DFT results

Within PBEsol, Ba2AuP (space group Fm-3m) is found to have a volume of 29.1 Å³/atom.
Na2ZnCl4 (space group Cmmm) was studied in LAK, where its volume equals 23.1 Å³/atom.
Within PBEsol, PbSnSSe (space group R-3m) (under biaxial strain of -1% in the (0001) plane) is found to have a volume of 25.7 Å³/atom.
Within TM, SrZn2GaSi (space group I4mm) is found to have an energy of formation of -0.37 eV/atom.
CaS2 (space group I4/mcm) was studied in PET-OMAD-S (machine-learned potential), where its energy of formation equals -1.46 eV/atom.
Within SevenNet-l3i5 (machine-learned potential), LaIn2BiTe4 (space group P2/m) (+1.2% biaxial strain in the (001) plane) is found to have a volume of 37.2 Å³/atom.
Ge3H12GaN (space group R3m) was studied in PBEsol+D3(BJ) (remark: doubtful: it includes the strain energy of another functional's geometry), where its energy of formation equals 0.04 eV/atom.
Within r²SCAN, BaCaCu2AsP (space group C2/m) is found to have a volume of 21.5 Å³/atom.